Relaxed structures from a DFT study of interstitial O near the interface of amorphous SiO2 on amorphous InGaZnO4

They can include metastable forms and reference structures, such as a clean host or a free molecule. Learned potentials proposed many of the starting structures, and made any amorphous part.

A periodic cell (Ga40In40O301Si70Zn40), relaxed in HSE06:
491
Lattice="11 11 0 -11 11 0 0 0 26.3236" pbc="T T T"
O -6.247 10.322 0.042
O 4.761 10.319 0.017
O -4.116 15.555 0.019
Si -1.694 10.077 0.097
Si 9.312 10.08 0.078
O -3.384 9.968 0.182
O 7.621 9.962 0.164
O -1.251 11.55 0.398
O 9.746 11.557 0.37
O -4.283 12.899 0.414
O 6.713 12.896 0.402
O 1.558 7.496 0.532
O 1.57 18.493 0.523
Zn -2.157 2.157 0.596
Zn 0.441 5.809 0.594
Zn -2.152 13.157 0.592
O -6.348 14.769 0.569
O 4.643 14.762 0.554
Zn 0.444 16.811 0.592
O 2.186 2.503 0.74
Ga -4.725 11.163 0.729
Ga 6.279 11.156 0.71
O 2.17 13.5 0.723
O -8.872 10.448 0.827
O 2.137 10.452 0.819
In -5.602 5.802 0.907
In 5.404 5.804 0.933
O -1.464 6.054 1.008
O -1.461 17.061 0.991
O -4.342 7.454 1.119
O 6.664 7.459 1.112
O -1.007 9.051 1.177
O -0.995 20.066 1.165
In -2.377 7.602 1.896
Ga 0.936 8.726 1.924
In -2.363 18.616 1.874
Ga 0.956 19.741 1.915
Zn 3.014 3.878 1.999
Zn 3.012 14.876 1.971
O -1.928 3.225 2.184
O 1.066 4.738 2.193
In -9.068 12.012 2.218
In 1.917 12.011 2.202
O -1.932 14.218 2.187
O 1.065 15.736 2.187
O -4.936 10.79 2.491
O 6.068 10.781 2.474
O 4.336 5.409 2.692
Zn -6.37 9.398 2.732
Zn 4.636 9.386 2.733
O 4.343 16.411 2.671
O -8.268 8.478 2.848
O 2.736 8.466 2.844
Ga -0.29 3.61 2.867
Ga -0.294 14.611 2.866
O -0.018 7.498 3.106
O -10.23 10.264 3.147
O 0.757 10.254 3.135
O -0.009 18.501 3.082
O -4.993 13.835 3.204
O 6.02 13.846 3.187
O 0.46 2.007 3.313
O 3.53 10.938 3.346
O 0.455 13.007 3.317
O -7.474 10.95 3.365
O 3.144 13.529 3.425
O -7.853 13.543 3.476
Zn -3.125 13.495 3.484
Zn 7.883 13.51 3.487
O -2.823 8.552 3.675
O 8.18 8.556 3.655
Zn 3.682 17.996 3.744
Zn 3.675 6.996 3.765
Zn 7.442 10.315 3.846
Ga -5.435 15.505 3.816
Ga 5.585 15.521 3.788
O -3.951 5.627 3.927
Zn 0.818 5.915 3.899
Zn -3.578 10.303 3.87
O -3.973 16.609 3.938
Zn 0.825 16.92 3.893
In -5.941 12.204 4.045
In 5.058 12.206 4.002
Ga -8.737 9.854 4.179
Ga 2.259 9.853 4.157
O 8.584 11.85 4.245
O -5.849 8.218 4.253
O 5.159 8.213 4.272
O -2.434 11.84 4.261
O -0.617 4.531 4.501
O -0.624 15.544 4.489
In -0.329 0.627 4.663
In -0.346 11.623 4.666
In -1.028 8.191 4.796
In -1.026 19.174 4.774
O 2.429 6.132 4.946
Zn -4.153 7.403 4.865
Zn 6.866 7.398 4.856
O 2.44 17.147 4.933
Ga -8.396 13.201 5.213
Ga 2.579 13.209 5.159
O -4.831 10.875 5.284
O 6.194 10.899 5.261
In -2.558 4.962 5.383
O -9.228 11.565 5.438
O 1.757 11.567 5.39
O 4.796 15.596 5.447
In -2.572 15.943 5.384
O -6.22 15.574 5.48
O -3.679 14.165 5.593
O 7.338 14.183 5.584
O -8.319 9.026 5.731
O 2.626 9.014 5.709
O -0.463 20.854 5.723
O -0.484 9.866 5.766
O -2.38 17.956 5.826
O -2.382 6.971 5.861
O 4.277 12.884 5.884
Zn -5.966 9.316 5.973
Zn 5.104 9.319 5.966
O -6.701 12.88 5.955
O 0.198 7.03 6.121
O 0.217 18.034 6.101
O 1.9 14.572 6.233
O -0.856 1.878 6.307
O 1.902 3.554 6.295
Zn -0.095 3.671 6.323
Ga 3.169 4.984 6.3
O -0.873 12.908 6.29
Zn -0.085 14.701 6.311
Ga 3.18 15.994 6.279
In -3.042 12.267 6.377
In 7.964 12.262 6.351
Ga 1.899 7.535 6.53
Ga 1.914 18.547 6.537
Ga 5.677 14.547 6.737
Ga -5.334 14.511 6.765
O -4.77 7.943 6.917
O 6.266 7.959 6.968
In 2.039 10.499 7.244
O -1.518 4.789 7.291
In -8.926 10.507 7.298
O -1.525 15.787 7.281
O 2.991 6.38 7.458
Ga -0.988 6.643 7.517
O 4.273 10.156 7.533
O -2.832 10.536 7.492
O 8.182 10.543 7.494
O 3.016 17.39 7.451
Ga -0.966 17.634 7.501
O -6.709 10.156 7.607
Ga 4.552 11.976 7.611
O 6.167 12.86 7.583
Zn -0.931 20.858 7.607
O -4.377 4.922 7.686
Zn -0.957 9.869 7.677
Ga -6.395 11.965 7.725
O -4.797 12.861 7.651
O -4.376 15.899 7.688
Ga -3.482 8.858 7.839
Ga 7.564 8.857 7.903
O -6.966 14.914 7.935
O 4.036 14.929 7.871
O 1.608 8.636 8.188
O 2.802 12.281 8.179
O -1.744 19.146 8.245
O 1.617 19.636 8.193
Zn -0.588 1.678 8.334
O -1.801 8.133 8.301
O -8.16 12.264 8.274
Zn -0.53 12.725 8.282
Zn -5.33 6.632 8.358
Zn 5.719 6.616 8.38
O -10.638 11.004 8.448
O 0.375 11.034 8.409
O 8.527 13.222 8.435
Ga 2.45 3.033 8.491
O -2.439 13.213 8.496
Ga 2.453 14.052 8.457
Ga -3.003 4.019 8.594
Ga -2.997 15.024 8.613
O 0.622 14.322 8.726
O 0.614 3.265 8.779
O 0.358 6.19 8.806
O 0.372 17.18 8.777
In 2.299 6.979 9.408
Ga 6.877 12.459 9.371
In 2.286 17.959 9.418
O -6.641 7.621 9.5
O 4.369 7.623 9.482
Ga -4.03 12.439 9.497
O -4.163 9.04 9.556
O 6.881 9.07 9.616
O 5.098 11.679 9.626
Ga -0.197 4.692 9.667
In 4.799 9.591 9.67
O -5.791 11.666 9.727
Ga -0.209 15.706 9.686
In -6.22 9.597 9.766
Zn 4.897 15.119 9.834
O -2.036 4.881 9.926
O -4.31 14.283 9.947
O 6.675 14.276 9.925
Zn -6.107 15.1 9.854
O -2.055 15.983 9.905
Zn 0.973 9.648 9.966
Zn 0.928 20.646 9.989
O 3.24 14.026 10.21
O -7.814 14.032 10.29
O -4.749 17.08 10.417
O -4.746 6.052 10.45
O 3.459 5.579 10.588
O -0.824 10.161 10.561
O 3.458 16.56 10.595
O -8.113 10.146 10.742
O 2.919 10.091 10.689
In -2.567 9.147 10.829
O 10.312 10.346 10.845
O 7.681 11.68 10.832
In 3.235 12.099 10.846
In 8.37 9.629 10.947
O -3.064 11.76 11.005
In -7.844 12.133 11.008
O 1.402 8.003 11.11
O 1.402 19.024 11.108
Ga -3.105 5.733 11.223
O 1.042 12.263 11.24
Ga -3.081 16.918 11.195
O 0.536 4.965 11.344
Ga -6.248 6.721 11.322
Ga 4.76 6.728 11.322
O -1.249 13.662 11.316
O 0.559 16.052 11.319
Ga -0.891 11.835 11.39
O -1.246 2.497 11.454
Zn 2.38 4.277 11.546
Zn 2.372 15.22 11.536
O -2.063 7.191 11.662
O -2.058 18.366 11.653
Ga -0.419 0.888 11.847
In 7.724 13.591 11.826
In -3.239 13.856 11.841
O 1.281 1.591 11.984
O -6.264 8.479 12.048
O 4.745 8.467 12.071
O 1.321 13.407 12.071
O 5.69 13.487 12.332
In 0.198 6.883 12.392
O -5.257 13.54 12.353
In 0.159 17.907 12.367
Zn -0.449 3.83 12.623
O -3.407 4.567 12.599
Zn -0.285 14.755 12.615
O -3.457 15.788 12.609
In -8.303 8.941 12.736
In 2.697 8.958 12.708
O -3.482 9.363 12.688
O 7.557 9.493 12.864
O 3.514 12.123 12.966
O 4.543 5.708 13.088
O -1.109 11.059 13.107
O -7.377 12.172 13.067
O 4.579 16.743 13.094
Zn -3.126 11.253 13.212
O 2.182 6.877 13.42
O 9.915 11.042 13.411
O 2.206 17.918 13.427
O 2.433 4.18 13.481
Ga -5.24 9.185 13.514
Ga 5.733 9.188 13.534
Si 5.023 12.52 13.477
Si -5.853 12.552 13.526
O 2.467 15.247 13.515
Zn -2.496 7.898 13.6
O -0.625 8.442 13.569
O -5.061 11.126 13.565
O 5.861 11.136 13.629
O -0.748 16.479 13.625
Zn -2.494 18.9 13.567
O -0.762 5.502 13.664
O 1.34 10.196 13.652
O -0.591 19.389 13.69
O -9.637 10.16 13.754
Zn 7.867 11.193 13.788
Si 3.102 5.628 13.915
O -2.758 13.1 13.9
In 5.913 15.195 13.882
In -5.065 15.252 13.93
Si 3.136 16.685 13.927
In 1.901 2.047 13.995
Si -0.216 9.971 13.952
O 8.198 13.076 14.041
O -0.155 2.674 14.15
In 1.977 13.187 14.111
Si -0.169 20.883 14.14
O -0.131 13.683 14.24
O 6.629 7.777 14.431
O -4.339 7.791 14.466
O -6.906 9.236 14.505
O 4.057 9.234 14.515
O 4.938 13.537 14.709
O -5.84 13.528 14.785
Si -1.582 13.549 14.942
Si -1.541 2.53 14.984
Si -1.241 5.436 15.206
Si -1.264 16.431 15.152
O -2.339 6.635 15.416
O -2.353 17.647 15.372
O -1.911 4.011 15.541
O -4.623 5.28 15.491
O 3.411 5.645 15.5
O -0.742 10.146 15.491
O -1.996 15.034 15.47
O 3.457 16.699 15.514
Si -3.993 6.71 15.64
O -4.669 16.327 15.56
Si -3.997 17.743 15.633
O -0.645 21.017 15.701
O -8.889 12.981 15.962
Si -6.922 9.695 16.075
Si 4.061 9.698 16.081
O 2.097 13.026 16.067
O -0.007 16.638 16.132
O -1.277 1.535 16.223
O 0.031 5.667 16.154
O -1.424 12.583 16.219
O -5.625 10.631 16.266
O 5.386 10.605 16.269
O -8.245 10.491 16.522
O 2.759 10.525 16.527
O 7.891 10.769 16.47
O -3.124 10.701 16.591
Si -1.54 11.021 16.587
Si 9.501 10.996 16.654
Si 3.595 5.125 17.026
Si 3.591 16.134 17.029
O -4.329 7.318 17.092
O 6.682 7.407 17.067
O -6.722 8.454 17.074
O 4.247 8.461 17.086
Si -8.526 11.98 17.137
O -6.612 14.743 17.076
O 4.403 14.756 17.071
Si 6.507 11.199 17.243
Si 2.504 11.994 17.199
Si -4.51 11.191 17.272
O -4.693 12.792 17.414
O 6.33 12.804 17.373
O 2.098 4.961 17.645
O 2.083 15.948 17.605
Si 0.556 16.477 17.621
Si 0.575 5.495 17.652
Si -5.727 7.487 17.892
Si 5.279 7.505 17.874
Si -6.046 13.526 17.946
Si 4.987 13.545 17.938
O 4.463 6.123 17.965
O -7.222 12.419 18.009
O 3.843 12.411 18.022
O 4.431 17.12 18.003
O -0.949 10.72 18.053
O 9.921 10.739 18.179
O -9.735 11.905 18.207
O 0.534 6.977 18.307
O 1.357 11.916 18.325
O 0.525 17.961 18.278
O -0.398 4.513 18.5
O -0.399 15.492 18.483
O 6.446 10.558 18.727
O -4.629 10.565 18.761
Si -0.074 0.679 19.042
Si -0.056 11.658 19.02
O -0.912 2.039 19.292
O -5.27 8.083 19.334
O 5.736 8.093 19.32
O -0.909 13.012 19.259
O -5.663 14.086 19.424
O 5.376 14.103 19.413
O 2.57 8.108 19.601
O 2.558 19.075 19.606
Si 1.143 7.353 19.739
Si -0.645 14.517 19.745
Si 1.115 18.345 19.716
Si -0.66 3.547 19.767
Si -5.182 9.607 19.918
Si 5.847 9.619 19.892
O 4.317 9.963 20.313
O -6.711 9.93 20.354
O -10.716 10.992 20.447
O 0.201 10.957 20.442
O 3.129 15.001 20.441
O 3.105 3.938 20.485
O 0.128 19.359 20.498
O 1.377 5.994 20.563
O 0.153 8.333 20.552
O 1.311 16.989 20.559
O 0.636 3.499 20.715
O -1.9 4.073 20.688
O 0.665 14.47 20.681
Si -6.308 14.829 20.681
Si 4.71 14.837 20.669
O -1.878 15.047 20.675
O 5.213 5.356 20.857
Si -7.709 8.781 20.871
Si 3.309 8.83 20.854
O 5.276 16.342 20.878
Si 1.768 4.544 21.118
Si 1.769 15.547 21.089
O 6.698 9.789 21.244
Si 0.583 9.688 21.34
O -4.317 9.782 21.262
Si 0.582 20.684 21.325
O -6.978 7.618 21.741
O 4.035 7.668 21.735
O -8.858 9.52 21.729
O 2.161 9.587 21.7
O -6.008 14.005 22.035
O 4.969 13.983 22.013
Si -5.995 6.385 22.078
Si 4.985 6.404 22.061
Si -2.187 3.946 22.273
Si -2.169 14.942 22.26
O 6.455 6.94 22.411
O -4.544 6.96 22.441
O -3.437 13.999 22.543
O 7.541 14.001 22.539
O 1.898 4.717 22.713
O -0.178 9.795 22.739
O 1.918 15.712 22.683
O -0.205 20.802 22.706
O -2.114 8.023 22.838
Si -4.258 10.358 22.788
Si 6.734 10.352 22.778
O -2.129 19.025 22.825
O -4.927 11.825 22.91
O 6.057 11.815 22.898
O -0.853 3.423 23.018
O -2.482 5.397 22.98
Si -4.873 13.422 23.012
Si 6.105 13.413 22.999
O -0.835 14.429 23.008
O -2.468 16.399 22.953
O -2.673 10.586 23.085
O 8.312 10.588 23.094
Si -3.155 6.862 23.212
Si -3.161 17.853 23.192
O 4.346 5.572 23.323
O 4.365 16.543 23.333
Si -1.581 9.454 23.411
Si 9.407 9.453 23.399
O 6.082 9.339 23.829
Si 2.909 5.062 23.907
O -4.91 9.358 23.85
Si 2.911 16.056 23.892
O -5.203 13.903 24.527
O 5.774 13.887 24.515
Si -0.441 3.462 24.586
Si -0.438 14.457 24.579
O 2.362 6.345 24.748
O 2.366 17.35 24.721
O 2.967 3.7 24.797
O -3.415 6.9 24.821
O 0.722 13.368 24.839
O 2.952 14.697 24.787
O -3.427 17.885 24.801
O 0.729 2.384 24.854
O -1.335 9.395 24.996
O -1.327 20.388 24.982
O -8.169 9.093 25.083
O 2.83 9.086 25.084
O -8.032 11.926 25.123
O 2.969 11.923 25.108
O -0.12 4.956 25.174
O -0.113 15.947 25.173
O -1.87 3.198 25.34
O -1.87 14.194 25.33
Si 2.244 2.376 25.444
Si 2.236 13.368 25.43
In -4.799 8.446 25.633
In 6.194 8.438 25.62
In -2.301 5.278 25.662
Si 2.756 7.581 25.721
In -2.3 16.276 25.651
Si 2.758 18.58 25.703
Si -7.845 10.485 25.897
Si 3.158 10.484 25.887
Si -5.044 14.222 26.102
Si 5.946 14.214 26.086
O -6.687 7.282 26.175
O 4.309 7.282 26.196
O -4.128 4.55 26.319

A periodic cell (Ga40In40O301Si70Zn40, charge -2), relaxed in HSE06:
491
Lattice="11 11 0 -11 11 0 0 0 26.3236" pbc="T T T"
O -4.146 4.539 0.047
Si 9.292 10.073 0.043
O 4.732 10.324 0
O 7.603 9.97 0.141
Si -1.721 10.06 0.09
O -6.287 10.335 0.055
O -4.106 15.559 0.096
O -3.409 9.969 0.189
O -1.264 11.545 0.3
O 9.738 11.557 0.265
O -4.311 12.901 0.394
O 6.683 12.889 0.393
Zn 0.46 5.82 0.54
O 1.554 7.511 0.536
Zn -2.153 13.146 0.537
O 4.604 14.775 0.54
O 1.556 18.5 0.529
Zn 8.833 13.138 0.564
O -6.37 14.804 0.551
Zn 0.464 16.805 0.551
O 2.174 2.503 0.702
Ga 6.246 11.149 0.704
Ga -4.757 11.166 0.721
O 2.125 13.499 0.689
O 2.106 10.447 0.814
O -8.91 10.456 0.815
In -5.608 5.789 0.996
In 5.406 5.822 0.982
O -1.429 6.061 1.014
O -1.429 17.085 0.96
O -4.305 7.409 1.098
O 6.705 7.442 1.078
O -1.002 20.092 1.147
O -1.028 9.072 1.19
In -2.354 7.585 1.925
Ga 0.917 8.739 1.94
In -2.324 18.609 1.888
Ga 0.919 19.756 1.919
Zn 2.996 3.893 1.976
Zn 2.993 14.868 1.967
O -1.924 3.283 2.081
O 1.091 4.772 2.133
O -1.967 14.287 2.068
In -9.074 12.03 2.201
In 1.869 12.019 2.185
O 1.054 15.752 2.155
O -4.974 10.808 2.482
O 6.033 10.764 2.461
O 4.29 5.438 2.701
Zn -6.415 9.42 2.702
O 4.302 16.393 2.722
Ga -0.287 3.651 2.788
O -8.327 8.493 2.843
Zn 4.59 9.393 2.751
Ga -0.338 14.641 2.809
O 2.689 8.475 2.872
O -0.077 7.53 3.111
O 5.952 13.866 3.141
O -0.08 18.537 3.089
O 0.418 2.026 3.218
O 0.698 10.238 3.155
O -10.273 10.276 3.154
O 0.343 12.998 3.218
O -5.065 13.868 3.16
O 3.504 10.936 3.33
O -7.501 10.961 3.361
O -7.897 13.547 3.441
O 3.068 13.488 3.355
Zn -3.183 13.588 3.361
Zn 7.871 13.619 3.414
O -2.897 8.562 3.634
O 8.139 8.572 3.612
Zn 3.639 7.019 3.803
Zn -3.565 10.339 3.839
Zn 7.456 10.348 3.802
Ga -5.477 15.524 3.825
Zn 0.8 16.945 3.844
Zn 3.634 18.003 3.76
O -4.011 5.679 3.877
Zn 0.825 5.97 3.853
Ga 5.572 15.507 3.872
O -4.019 16.636 3.871
In -5.95 12.214 4.04
In 5.045 12.213 3.985
O 8.565 11.897 4.115
O -2.531 11.957 4.141
O -5.917 8.252 4.208
Ga -8.769 9.873 4.174
Ga 2.222 9.908 4.183
O 5.123 8.241 4.299
O -0.573 4.605 4.401
O -0.713 15.639 4.376
In -0.372 0.652 4.584
In -0.444 11.663 4.645
Zn -4.2 7.424 4.846
Zn 6.836 7.429 4.801
In -1.082 8.297 4.787
In -1.095 19.204 4.801
O 2.363 17.209 4.945
O 2.379 6.181 4.976
Ga 2.491 13.169 5.1
Ga -8.439 13.207 5.187
In -2.512 5.02 5.294
O -4.813 10.896 5.276
O 6.255 10.93 5.263
O 1.626 11.535 5.327
O 7.526 14.251 5.309
O -9.292 11.569 5.411
In -2.624 15.987 5.367
O -3.751 14.239 5.548
O -6.26 15.614 5.482
O 4.75 15.622 5.516
O -8.433 9.046 5.741
O 2.592 9.077 5.744
O -1.186 10.053 5.743
O -0.843 20.976 5.717
O -2.374 6.979 5.789
O 4.139 12.729 5.788
O -2.477 17.991 5.796
Zn -5.995 9.328 5.92
O -6.766 12.844 5.916
O 1.758 14.621 5.931
Zn 5.123 9.36 5.992
O -0.985 13.055 6.142
O -0.832 1.95 6.186
O 1.883 3.592 6.226
Zn -0.091 3.751 6.212
O 0.171 7.259 6.153
In 7.948 12.379 6.215
Zn -0.139 14.8 6.18
O 0.127 18.146 6.168
Ga 3.129 5.023 6.317
In -3.077 12.296 6.294
Ga 3.027 15.951 6.288
Ga 1.885 7.62 6.599
Ga 1.852 18.564 6.577
O -4.801 7.964 6.8
Ga -5.333 14.589 6.766
O 6.262 8.031 7.019
Ga 5.498 14.768 6.991
O -1.457 4.836 7.238
O -1.531 15.85 7.247
In -8.932 10.537 7.303
In 2.094 10.585 7.288
O 6.184 13.102 7.341
O 2.971 6.435 7.481
Ga -1.04 6.7 7.467
O -6.745 10.159 7.544
Ga 4.671 12.019 7.533
O 2.815 17.329 7.481
O 4.325 10.186 7.555
O -4.833 12.931 7.575
Ga -1.007 17.679 7.576
Zn -1.007 20.968 7.642
Ga -6.383 11.966 7.692
O -4.381 15.949 7.708
O -4.332 4.978 7.79
Ga -3.609 8.946 7.751
Zn -1.185 9.983 7.836
O -3.164 10.756 7.792
O 7.984 10.777 7.769
O 3.81 14.929 7.817
O -6.976 14.976 7.919
Ga 7.493 8.953 7.997
O 0.262 11.14 7.994
O 2.913 12.296 8.142
Zn -0.472 12.862 8.133
Zn -0.44 1.797 8.174
O -1.967 8.145 8.194
O -1.796 19.256 8.218
O 1.655 8.746 8.287
O -8.137 12.29 8.293
O 8.659 13.241 8.299
O 1.641 19.668 8.263
Zn 5.695 6.693 8.413
O -10.654 11.073 8.368
O -2.398 13.247 8.392
Ga 2.519 3.065 8.551
Ga -3.016 3.952 8.641
Zn -5.153 6.644 8.603
Ga -3.001 15.014 8.595
Ga 2.529 13.959 8.746
O 0.699 3.341 8.783
O 0.315 6.324 8.806
O 0.706 14.357 8.771
O 0.266 17.244 8.893
Ga 7.367 12.104 9.194
Ga -3.921 12.281 9.31
In 2.327 7.07 9.448
O 5.496 11.728 9.372
O -6.677 7.516 9.505
O -4.318 8.8 9.456
In 2.263 17.87 9.482
Ga -0.165 4.774 9.615
O 4.398 7.726 9.557
O -5.745 11.586 9.638
O 6.89 9.028 9.732
In -6.294 9.522 9.694
In 4.853 9.738 9.763
Zn -5.982 15.102 9.85
Ga -0.196 15.688 9.755
O -2.006 4.853 9.909
O -4.258 14.174 9.88
O -2.062 15.952 9.902
Zn 0.764 9.623 9.953
O 6.916 14.011 9.955
Zn 0.995 20.556 9.988
O -1.196 9.968 10.075
O -7.684 14.046 10.312
Zn 5.127 13.468 10.396
O 3.266 13.752 10.441
O -4.796 16.942 10.4
O 3.415 5.636 10.591
O -4.623 6.19 10.588
O 0.786 11.43 10.623
In -2.7 8.807 10.703
O -8.086 10.138 10.714
O -0.596 21.252 10.795
O 7.921 11.527 10.867
O -3.05 11.735 10.927
O 3.274 16.65 10.874
In 8.485 9.443 11.033
In -7.714 12.117 10.972
O 1.432 8.104 11.137
Ga -0.989 11.652 11.074
O 3.408 10.252 11.151
O -1.181 13.549 11.208
Ga -3.098 16.861 11.191
O 1.448 19 11.199
O 0.581 4.977 11.305
Ga -3.045 5.62 11.277
Ga 4.772 6.69 11.332
O -1.145 2.455 11.434
Ga -6.252 6.645 11.357
O 0.565 15.992 11.385
Zn 2.426 4.272 11.534
In 2.47 12.027 11.541
O -1.969 7.065 11.703
In -3.184 13.788 11.74
O -2.138 18.332 11.665
Ga -0.346 0.82 11.755
In 7.826 13.438 11.838
Zn 2.475 15.176 11.768
O 1.367 1.519 11.927
O -6.261 8.451 12.066
O 4.85 8.285 12.233
O 5.692 13.274 12.278
O -5.195 13.453 12.336
In 0.275 6.863 12.392
O 1.51 13.59 12.424
In 0.359 17.786 12.499
Zn -0.33 3.781 12.592
O -3.354 4.424 12.614
O -3.498 9.236 12.572
Zn -0.216 14.526 12.576
O -3.428 15.7 12.579
In -8.247 8.959 12.738
In 2.818 8.915 12.76
O -1.112 10.887 12.832
O 7.64 9.421 12.952
Zn -3.081 11.168 13.027
O 4.571 5.557 13.084
O -7.292 12.066 13.051
O 4.745 16.826 13.22
O 9.997 10.995 13.344
O 2.248 6.808 13.399
O 2.427 4.104 13.47
Ga -5.195 9.118 13.509
O 1.367 10.187 13.546
O 3.511 12.183 13.459
Si -5.769 12.472 13.517
Zn -2.427 7.907 13.589
O -0.557 8.39 13.602
Ga 5.806 9.127 13.602
O -4.968 11.048 13.57
Si 5.095 12.465 13.597
O -0.741 16.432 13.642
O 2.32 17.994 13.58
Zn -2.421 18.804 13.619
O -0.689 5.448 13.65
O 5.925 11.066 13.681
O -0.512 19.345 13.659
Si -0.192 9.968 13.823
O -9.57 10.164 13.804
Zn 7.939 11.124 13.79
O -2.723 13.02 13.844
O 2.685 15.384 13.836
Si 3.136 5.533 13.905
In -4.989 15.17 13.926
In -9.047 12.91 13.952
O 8.292 12.994 14.022
In 6.063 15.255 13.964
O -0.07 2.623 14.135
Si 3.327 16.831 14.097
Si -0.116 20.848 14.109
In 1.997 13.457 14.417
O -0.165 13.684 14.357
O 6.686 7.749 14.531
O -4.193 7.848 14.57
O -6.819 9.177 14.565
O 4.104 9.215 14.586
O -5.771 13.448 14.779
O 5.347 13.539 14.762
Si -1.457 2.479 14.957
Si -1.646 13.529 14.953
Si -1.156 5.382 15.19
Si -1.247 16.361 15.161
O -0.769 10.27 15.331
O -2.301 17.604 15.432
O -1.85 3.96 15.505
O 3.417 5.585 15.499
O -2.21 6.606 15.461
O -2.081 15.017 15.464
O -4.504 5.326 15.588
O -4.646 16.281 15.56
Si -3.847 6.744 15.724
O 3.677 16.943 15.678
Si -3.952 17.681 15.688
O -0.654 20.969 15.656
O -8.806 12.878 15.924
O 0.128 5.574 16.134
Si -6.823 9.644 16.125
Si 4.112 9.728 16.125
O 0.04 16.519 16.124
O -1.201 1.496 16.212
O -5.566 10.636 16.298
O 5.416 10.668 16.305
O -1.547 12.605 16.272
O 2.004 13.078 16.353
O 7.931 10.768 16.512
Si -1.514 11.026 16.543
O -8.166 10.404 16.591
O 2.812 10.561 16.579
Si 9.546 10.961 16.639
O -3.069 10.614 16.699
Si 3.632 5.089 17.023
O 6.731 7.315 17.142
O 4.334 8.505 17.145
Si -8.451 11.92 17.133
O -6.543 14.725 17.081
O 4.456 14.779 17.081
Si 3.722 16.212 17.118
O -4.165 7.324 17.197
O -6.567 8.438 17.161
Si -4.455 11.172 17.317
Si 6.555 11.218 17.279
Si 2.557 11.98 17.348
O -4.621 12.78 17.443
O 6.411 12.825 17.442
Si 0.629 5.434 17.645
O 2.186 16.031 17.625
Si 0.622 16.445 17.609
O 2.149 4.893 17.673
Si 5.317 7.484 17.907
O -0.774 10.687 17.935
Si -5.987 13.504 17.949
O 4.458 6.125 17.961
Si -5.571 7.478 17.984
O -7.161 12.397 18.007
Si 5.059 13.578 17.963
O 3.937 12.428 18.081
O 10.008 10.685 18.151
O -9.663 11.884 18.207
O 4.595 17.107 18.153
O 0.569 6.926 18.286
O 0.499 17.933 18.257
O -0.37 4.475 18.49
O -0.286 15.421 18.472
O 1.524 11.768 18.571
O 6.481 10.54 18.748
O -4.63 10.583 18.818
Si -0.013 0.645 19.016
Si 0.007 11.569 19.035
O -0.815 12.947 19.226
O -0.87 1.994 19.252
O -5.15 8.084 19.432
O 5.764 8.07 19.363
O -5.635 14.069 19.437
O 5.426 14.154 19.435
O 2.574 8.113 19.571
O 2.533 19.044 19.594
Si -0.655 3.502 19.744
Si 1.181 7.301 19.718
Si -0.566 14.449 19.723
Si 1.082 18.325 19.697
Si 5.86 9.608 19.903
Si -5.164 9.62 19.976
O 4.323 9.96 20.296
O -6.718 9.88 20.363
O -10.679 10.976 20.437
O 3.167 15.076 20.443
O 3.096 3.805 20.524
O 1.479 5.935 20.502
O 0.046 10.832 20.463
O 1.256 16.97 20.547
O 0.102 19.349 20.474
O -1.927 3.995 20.632
O 0.177 8.222 20.585
O -1.831 14.973 20.609
O 0.614 3.481 20.729
O 0.726 14.423 20.691
Si -6.31 14.789 20.69
Si 4.739 14.853 20.695
O 5.139 5.343 20.84
Si 3.302 8.836 20.828
Si -7.729 8.737 20.864
O 5.356 16.326 20.951
Si 1.779 4.491 21.117
Si 1.78 15.555 21.091
O -4.332 9.848 21.327
O 6.688 9.801 21.265
Si 0.571 20.661 21.316
Si 0.556 9.605 21.354
O -7.019 7.563 21.733
O 4.008 7.673 21.724
O -8.876 9.47 21.732
O 2.147 9.598 21.659
Si 4.952 6.402 22.043
O -5.974 13.993 22.048
O 4.939 13.954 22.021
Si -5.995 6.381 22.116
Si -2.223 3.919 22.22
Si -2.145 14.938 22.192
O 6.43 6.924 22.373
O -4.586 7.028 22.501
O -3.408 13.997 22.507
O 7.516 13.965 22.512
O 1.881 4.729 22.707
O 1.922 15.747 22.681
O -0.232 20.792 22.687
O -2.539 5.389 22.847
O -2.132 8.005 22.817
O -0.154 9.699 22.781
Si 6.719 10.349 22.8
O -2.457 16.415 22.806
O -2.169 19.032 22.781
Si -4.235 10.384 22.859
O 6.027 11.802 22.948
O -0.887 3.429 22.983
O -4.885 11.854 23.024
Si 6.084 13.404 23.014
Si -4.833 13.453 23.039
O -0.817 14.448 22.964
O -2.638 10.577 23.116
O 8.297 10.595 23.111
Si -3.173 17.83 23.134
Si -3.164 6.838 23.195
O 4.325 5.58 23.316
Si -1.58 9.408 23.43
Si 9.382 9.439 23.383
O 4.368 16.534 23.365
O 6.076 9.31 23.829
Si 2.897 5.056 23.905
O -4.894 9.382 23.912
Si 2.908 16.049 23.908
O 5.773 13.917 24.518
O -5.157 14.004 24.526
Si -0.454 14.463 24.541
Si -0.474 3.47 24.55
O -3.431 17.823 24.744
O 0.705 2.398 24.814
O 2.964 3.674 24.76
O 2.359 6.322 24.777
O -3.388 6.844 24.808
O 0.693 13.359 24.799
O 2.934 14.668 24.758
O 2.373 17.33 24.759
O -1.373 9.312 25.016
O -1.358 20.333 24.963
O -0.152 4.961 25.14
O -8.175 9.078 25.089
O 2.815 9.076 25.078
O -8.072 11.908 25.089
O 2.93 11.905 25.087
O -0.124 15.943 25.147
O -1.902 3.199 25.303
O -1.9 14.202 25.268
Si 2.217 2.365 25.412
Si 2.201 13.352 25.407
In -4.777 8.4 25.649
In 6.21 8.411 25.614
In -2.321 5.253 25.726
Si 2.756 7.578 25.733
In -2.312 16.266 25.674
Si 2.763 18.574 25.733
Si -7.874 10.482 25.893
Si 3.131 10.477 25.883
Si 5.918 14.219 26.102
Si -5.049 14.252 26.12
O -6.688 7.28 26.22
O 4.31 7.288 26.208
